{"compound": "MnTiO2(OH)2", "space_group": "Fdd2, no. 43", "method": "r²SCAN+U", "incompressibility [GPa]": 108}
{"compound": "TaNb4Mn4P4", "space_group": "I4/m, no. 87", "system": "(121)-oriented surface", "method": "r²SCAN", "work function [eV]": 4.11}